First-principles data

formula & symmetry & case & method & E$_{strain}$ [meV/atom] & average in-plane stress (tensile positive) [GPa] \\
\hline
HfRuRhIn & P-43m & +3% biaxial strain in the (111) plane, other dimensions held & GAM & 33.72 & 10.68 \\